According to HSE06, Co on Hf's site in monoclinic HfO2 (space group P21/c) (charge -1, spin 2, about C1 symmetry, nucleus: O with 1 Co at 1.92 Å and 2 Hf at 2.04 to 2.12 Å, 1.92 Å from the atom with the most spin) has a principal component of A(¹⁷O) with the smallest absolute value of -12.7 MHz, an oxygen-17 hyperfine interaction tensor eigenvalue with the middle absolute value of -17.0 MHz, a principal component of A(¹⁷O) with the largest absolute value of -28.6 MHz and an A_iso^core(¹⁷O) of 6.40 MHz.
According to HSE06, the Cuᵢ–N_O center in α-quartz SiO₂ (charge +1, spin 1/2, about C1 symmetry, nucleus: O with 2 Si at 1.64 to 1.67 Å and 1 Cu at 2.20 Å, 2.2 Å from the atom with the most spin) has a principal component of A(¹⁷O) with the smallest absolute value of -19.7 MHz, an oxygen-17 hyperfine interaction tensor eigenvalue with the middle absolute value of -19.8 MHz, a principal component of A(¹⁷O) with the largest absolute value of -33.8 MHz and an A_iso^core(¹⁷O) of 3.07 MHz.
At the HSE06 level, the V_Ga–O_N center in wurtzite GaN (space group P6₃mc, #186) (charge 0, spin 1, about Cs symmetry, nucleus: O with 3 Ga at 1.90 to 1.91 Å, part of the defect, 3.61 Å from the atom with the most spin) (remark: the ground state is unsure) shows a principal component of A(¹⁷O) with the smallest absolute value of -0.06 MHz, an oxygen-17 hyperfine interaction tensor eigenvalue with the middle absolute value of 0.67 MHz, a principal component of A(¹⁷O) with the largest absolute value of 0.95 MHz and an A_iso^core(¹⁷O) of 0.20 MHz.
According to HSE06, V_Si in zircon (ZrSiO₄) (charge -1, spin 1/2, about C1 symmetry, nucleus: O with 1 O at 1.31 Å and 2 Zr at 2.20 to 2.32 Å, 1.31 Å from the atom with the most spin) (remark: the state is in doubt) has a principal component of A(¹⁷O) with the smallest absolute value of 20.2 MHz, an oxygen-17 hyperfine interaction tensor eigenvalue with the middle absolute value of 24.7 MHz, a principal component of A(¹⁷O) with the largest absolute value of -127 MHz and an A_iso^core(¹⁷O) of 39.9 MHz.
According to HSE06, As_Zr in baddeleyite (ZrO₂) (charge -2, spin 1/2, about C1 symmetry, nucleus: O with 2 Zr at 1.97 to 1.98 Å, 2.61 Å from the atom with the most spin) (remark: this charge is never the stable one) has a principal component of A(¹⁷O) with the smallest absolute value of -27.5 MHz, an oxygen-17 hyperfine interaction tensor eigenvalue with the middle absolute value of -27.7 MHz, a principal component of A(¹⁷O) with the largest absolute value of -40.9 MHz and an A_iso^core(¹⁷O) of 3.12 MHz.
At the HSE06 level, the V_O–C_N center in Si₂N₂O (space group Cmc2₁, #36) (charge +2, spin 1/2, about C1 symmetry, nucleus: O with 2 Si at 1.61 to 1.63 Å, 2.77 Å from the atom with the most spin) shows a principal component of A(¹⁷O) with the smallest absolute value of -15.5 MHz, an oxygen-17 hyperfine interaction tensor eigenvalue with the middle absolute value of -15.6 MHz, a principal component of A(¹⁷O) with the largest absolute value of -25.4 MHz and an A_iso^core(¹⁷O) of 2.19 MHz.
According to HSE06, Os_Ga in InGaZnO₄ (space group P2/m, #10) (Ga and Zn ordered in rows, charge +3, spin 1, about Cs symmetry, nucleus: O with 1 Ga at 1.93 Å, 1 Os at 2.06 Å and 2 Zn at 2.10 Å, 2.06 Å from the atom with the most spin) has a principal component of A(¹⁷O) with the smallest absolute value of 0.09 MHz, an oxygen-17 hyperfine interaction tensor eigenvalue with the middle absolute value of 2.45 MHz, a principal component of A(¹⁷O) with the largest absolute value of 6.64 MHz and an A_iso^core(¹⁷O) of 0.77 MHz.
According to HSE06, the V_Zn–Al_Zn center in wurtzite ZnO (space group P6₃mc, #186) (charge 0, spin 1/2, about C1 symmetry, nucleus: O with 3 Zn at 2.00 to 2.01 Å, with the most spin) has a principal component of A(¹⁷O) with the smallest absolute value of 71.4 MHz, an oxygen-17 hyperfine interaction tensor eigenvalue with the middle absolute value of 71.5 MHz, a principal component of A(¹⁷O) with the largest absolute value of -308 MHz and an A_iso^core(¹⁷O) of 109 MHz.
At the HSE06 level, Al_Hf in ordered Hf₀.₅Zr₀.₅O₂ (space group Pc, #7) (polar orthorhombic phase, Hf and Zr in alternate (001) planes, charge +1, spin 1, about C1 symmetry, nucleus: O with 2 Zr at 2.04 to 2.16 Å and 1 Hf at 2.05 Å, 2.72 Å from the atom with the most spin) (remark: a lower, rearranged state exists) shows a principal component of A(¹⁷O) with the smallest absolute value of -2.55 MHz, an oxygen-17 hyperfine interaction tensor eigenvalue with the middle absolute value of -2.63 MHz, a principal component of A(¹⁷O) with the largest absolute value of -13.5 MHz and an A_iso^core(¹⁷O) of 2.88 MHz.
According to HSE06, Oᵢ in bixbyite In₂O₃ (space group Ia3̄, #206) (charge +1, spin 1/2, about C1 symmetry, nucleus: O with 1 O at 1.32 Å and 2 In at 2.18 to 2.32 Å, part of the defect and with the most spin) has a principal component of A(¹⁷O) with the smallest absolute value of 47.3 MHz, an oxygen-17 hyperfine interaction tensor eigenvalue with the middle absolute value of 50.1 MHz, a principal component of A(¹⁷O) with the largest absolute value of -241 MHz and an A_iso^core(¹⁷O) of 80.4 MHz.
According to HSE06, V_Al in alpha-Al₂O₃ (space group R3̄c, #167) (charge 0, spin 3/2, about C3 symmetry, nucleus: O with 3 Al at 1.87 to 1.94 Å, with the most spin, mean of 3 alike) (remark: the ground state is unsure) has a principal component of A(¹⁷O) with the smallest absolute value of 24.3 MHz, an oxygen-17 hyperfine interaction tensor eigenvalue with the middle absolute value of 24.4 MHz, a principal component of A(¹⁷O) with the largest absolute value of -97.3 MHz and an A_iso^core(¹⁷O) of 33.9 MHz.
At the HSE06 level, the Hᵢ–Hᵢ center in rutile TiO₂ (charge +1, spin 1/2, about C1 symmetry, nucleus: O with 3 Ti at 1.89 to 2.04 Å, 2.04 Å from the atom with the most spin) (remark: this charge is never the stable one) shows a principal component of A(¹⁷O) with the smallest absolute value of 0.82 MHz, an oxygen-17 hyperfine interaction tensor eigenvalue with the middle absolute value of 7.26 MHz, a principal component of A(¹⁷O) with the largest absolute value of 8.68 MHz and an A_iso^core(¹⁷O) of -1.14 MHz.
At the HSE06 level, the V_La–N_O center in A-type La₂O₃ (charge +1, spin 1/2, on the O site with 4 La at a mean 2.39 Å, about C1 symmetry, nucleus: O with 1 N at 1.36 Å and 3 La at 2.59 to 2.67 Å, 1.36 Å from the atom with the most spin) shows a principal component of A(¹⁷O) with the smallest absolute value of 9.75 MHz, an oxygen-17 hyperfine interaction tensor eigenvalue with the middle absolute value of 12.2 MHz, a principal component of A(¹⁷O) with the largest absolute value of -76.5 MHz and an A_iso^core(¹⁷O) of 22.4 MHz.
At the HSE06 level, a vacancy of Ga in beta-Ga2O3 (space group C2/m) (charge +2, spin 3/2, on the Ga site with 4 O at a mean 1.84 Å, about C1 symmetry, nucleus: O with 3 Ga at 1.87 to 2.01 Å, 4.83 Å from the atom with the most spin, mean of 2 alike) (remark: a lower, rearranged state exists; the state is in doubt; the ground state is unsure) shows a principal component of A(¹⁷O) with the smallest absolute value of 10.8 MHz, an oxygen-17 hyperfine interaction tensor eigenvalue with the middle absolute value of 11.0 MHz, a principal component of A(¹⁷O) with the largest absolute value of -69.1 MHz and an A_iso^core(¹⁷O) of 23.0 MHz.
At the HSE06 level, B_Si in HfSiO₄ (space group I4₁/amd, #141) (charge +1, spin 1, about C2v symmetry, nucleus: O with 1 Si at 1.63 Å and 2 Hf at 2.07 to 2.39 Å, 2.82 Å from the atom with the most spin, mean of 2 alike) (remark: a lower, rearranged state exists) shows a principal component of A(¹⁷O) with the smallest absolute value of -0.17 MHz, an oxygen-17 hyperfine interaction tensor eigenvalue with the middle absolute value of -2.78 MHz, a principal component of A(¹⁷O) with the largest absolute value of -8.65 MHz and an A_iso^core(¹⁷O) of 2.77 MHz.